a-HfO2 with an OH site density of 6.7 sites/nm², reaction Ru(tmm)(CO)3 → Ru(tmm)(CO)2* + CO (Ru(tmm)(CO)3 = tricarbonyl(trimethylenemethane)ruthenium) at a full inhibitor layer of (dimethylamino)trimethylsilane (bound by SiMe3(NMe2) + H* → SiC3H9* + C2H7N; 2.5 per nm²), surface cell area 1.19 nm²
functional: r²SCAN+rVV10
remark: not checked against measurements; a higher saddle may lie on the way; an unconfirmed saddle; one patch of a glass that a learned potential made
apparent barrier (transition state vs. separated reactants): 2.23 eV
transition-state energy relative to the adsorbed state: 2.95 eV
shift of the transition-state energy by the inhibitor, inhibited less uninhibited surface, each at its best site: 1.52 eV

InGaZnO4 quenched into the amorphous state at 3 K ps⁻¹, Zn atom (neighbours O at 2.01, 2.02, 2.36 and 2.50 Å; H at 1.53 Å; nearest metal Ga at 2.80 Å; 1.53 Å from the defect) at an O vacancy holding two H (charge 0; as two H on metals; the missing O was bonded to 2 In and 1 Ga; nearest metals Ga at 1.9 Å, In at 2.0 Å, In at 2.5 Å, Zn at 3.1 Å and Ga at 3.4 Å)
functional: r²SCAN ΔSCF
remark: not checked against measurements; a learned potential made the glass
ΔE_B(Zn 2p) with respect to the pristine-film Zn average: -0.07 eV